wurtzite silicon carbide, hexagonal wurtzite as starting point
functional: PET-OMat-S (machine-learned potential)
energy relative to the R3m structure: 7.28 meV/atom